Co3RuGa4 (space group Pmmm) by DFT-r2SCAN -> elastic stiffness constant C44 86.6 GPa, elastic stiffness constant C55 117 GPa, elastic stiffness constant C66 123 GPa
Sc6Ir5 (space group Immm, No. 71) by DFT-r2SCAN -> elastic stiffness constant C11 240 GPa, elastic stiffness constant C12 99.0 GPa, elastic stiffness constant C13 108 GPa, elastic stiffness constant C22 272 GPa, elastic stiffness constant C23 89.7 GPa, elastic stiffness constant C33 236 GPa